constrained RPA (on PBEsol's bands without spin) gives Rb2MnBr4 in I4/mmm a Hubbard parameter U of the frontier d bands in the constrained random-phase approximation of 4.5 eV, a cRPA Hund's coupling J for the frontier d bands of 0.47 eV, a U/W for the frontier d manifold in the constrained random-phase approximation of 1.99 and a ratio of the intersite electron-transfer energy cost to the hopping-induced orbital broadening of 5.45.